Calculated properties

zinc silicon nitride (space group R3m) (at p = 6 GPa) was studied in PBE+D3(BJ), where its volume equals 10.2 Å³ per atom. Within PBE, BaPbSn2O6 (space group Pmm2) (at 4 GPa) is found to have a volume of 14.1 Å³ per atom.